Computed values

Within r2SCAN meta-GGA, Ca2HfZrO6 (space group #14) (at 300 K) is found to have a grain-interior phonon thermal conductivity parallel to a at 100 nm grain size of 3.2 W/mK, a lattice contribution to the thermal conductivity along b within one grain of size 100 nm of 2.9 W/mK and a κL along c in a single 100 nm grain of 3.5 W/mK.
SrBi2O4 (space group #80) was studied in r2SCAN meta-GGA (remark: signs depend on the cell's orientation), where its piezoelectric coefficient e14 equals 0.41 C/m2, its piezoelectric coefficient e15 equals 0.03 C/m2, its piezoelectric coefficient e31 equals -0.13 C/m2 and its piezoelectric coefficient e33 equals -0.90 C/m2.
Within r2SCAN with spin–orbit coupling, p-type carriers in LaSb5O12 (space group #166) is found to have a thermopower at 600 K for a doping level of 1e+18 cm⁻³ of 779 μV/K, a thermopower at 600 K for a doping level of 1e+19 cm⁻³ of 580 μV/K, a thermopower at 600 K for a doping level of 1e+20 cm⁻³ of 382 μV/K and a thermopower at 600 K for a doping level of 1e+21 cm⁻³ of 186 μV/K.
Within r2SCAN+U+rVV10, cubic perovskite TlMnCl3 (space group Pm-3m) (remark: has imaginary modes) is found to have a phonon ω_min (imaginary modes negative) of -49 cm⁻¹, a maximum phonon frequency of 317 cm⁻¹ and a highest LO phonon frequency at Γ of 304 cm⁻¹.
Within r2SCAN+rVV10, SiSe2 (space group #14) is found to have a vibrational Helmholtz energy A_vib at 50 K of 40 meV per atom, a vibrational Helmholtz energy A_vib at 100 K of 35 meV per atom, a vibrational Helmholtz energy A_vib at 200 K of 15 meV per atom, a vibrational Helmholtz energy A_vib at 298 K of -14 meV per atom, a vibrational Helmholtz energy A_vib at 600 K of -144 meV per atom and a vibrational Helmholtz energy A_vib at 1000 K of -375 meV per atom.
CuAlBr4 (space group #112) was studied in r2SCAN+rVV10 (remark: without LO-TO splitting), where its highest Γ-point phonon frequency equals 408 cm⁻¹.
Within r2SCAN meta-GGA, La3Si2O8Cl (space group C2/c) (at 300 K) is found to have a grain-interior phonon thermal conductivity parallel to a at 100 nm grain size of 1.2 W/mK, a lattice contribution to the thermal conductivity along b within one grain of size 100 nm of 1.2 W/mK and a κL along c in a single 100 nm grain of 1.6 W/mK.
Within r2SCAN+rVV10, orthorhombic MoO3 is found to have a thermal expansion coefficient along the a axis at 300 K of 46.0 10⁻⁶/K, a thermal expansion coefficient along the b axis at 300 K of -1.3 10⁻⁶/K and an axial thermal expansivity αc at 300 K of 3.0 10⁻⁶/K.
Within r2SCAN meta-GGA, CaTa2O6 (space group #62) is found to have a frequency of the most intense Raman mode of 680 cm⁻¹, a percent of the area under the Raman spectrum due to the strongest band of 26, an absolute Raman efficiency of the dominant peak of 290 ×10⁻⁹ per cm per sr, a Raman efficiency (total) of 1100 ×10⁻⁹ per cm per sr and an isotropic average of the electronic dielectric tensor of 4.55.
Within r2SCAN meta-GGA, Li3TaO4 (space group #31) is found to have a Ps of 79.0 μC/cm², an upper bound on the polarization switching barrier of 27.9 meV per atom, an upper limit on the depth of the polar energy well of -25.6 meV per atom, an upper limit on the intrinsic ferroelectric switching field Esw of 9.8 MV/cm and a total-energy difference E(nonpolar reference) − E(polar) of -25.6 meV per atom.
Conduction electrons in C4H14Li2O12P4 (space group #15) was studied in HSE06 with spin–orbit coupling, where its maximum power factor divided by relaxation time at 300 K equals 3.6 ×10¹⁰ W/(m K² s), its maximum power factor divided by relaxation time at 600 K equals 9.8 ×10¹⁰ W/(m K² s) and its maximum power factor divided by relaxation time at 900 K equals 16 ×10¹⁰ W/(m K² s).
half-Heusler TaCoSn was studied in r2SCAN with spin–orbit coupling (remark: The undoped crystal's own electrons and holes change the coefficient by 10 μV/K or more up to 10¹⁸ per cm³ at 900 K, and the second set's often at heavier doping and lower temperature too. Those values hang on the gap, and on giving electrons and holes the same relaxation time. HSE06 gives these bands a gap of 1.44 eV), where its intrinsic Seebeck coefficient at 600 K with DOS scattering equals -694 μV/K and its intrinsic Seebeck coefficient at 900 K with DOS scattering equals -503 μV/K.
BaSrZnP2 (space group #36) was studied in r2SCAN and r2SCAN+rVV10, where its ion-clamped dielectric constant equals 8.71, its ionic part of the relative permittivity equals 8.61, its index of refraction equals 2.95, its birefringence Δn equals 0.044, its normal-incidence reflectivity from ε∞ equals 0.244 and its clamped-ion polarisability equals 22.8 Å³ per formula unit.
Within r2SCAN with spin–orbit coupling, holes in CuMg14AlO16 (space group P4/mmm) (remark: The undoped crystal's own electrons and holes change the coefficient by 10 μV/K or more up to 10¹⁹ per cm³ at 900 K, and the second set's often at heavier doping and lower temperature too. Those values, of which some even have their sign reversed, hang on the gap, and on giving electrons and holes the same relaxation time. r2SCAN usually makes a gap too narrow. HSE06 gives these bands a gap of 2.36 eV) is found to have a maximum power factor divided by relaxation time at 300 K of 8.7 ×10¹⁰ W/(m K² s), a maximum power factor divided by relaxation time at 600 K of 12 ×10¹⁰ W/(m K² s) and a maximum power factor divided by relaxation time at 900 K of 15 ×10¹⁰ W/(m K² s).
ordered Sc3.5In1.5N (space group #65) was studied in r2SCAN meta-GGA, where its one-dimensional rms displacement of Sc atoms at 0 K equals 0.044 angstrom, its one-dimensional rms displacement of In atoms at 0 K equals 0.037 angstrom and its one-dimensional rms displacement of N atoms at 0 K equals 0.054 angstrom.
Conduction electrons in rhombohedral BaBiO3 (space group #148) was studied in HSE06 with spin–orbit coupling, where its thermopower at 300 K for a doping level of 1e+18 cm⁻³ equals -416 μV/K, its thermopower at 300 K for a doping level of 1e+19 cm⁻³ equals -224 μV/K and its thermopower at 300 K for a doping level of 1e+20 cm⁻³ equals -75 μV/K.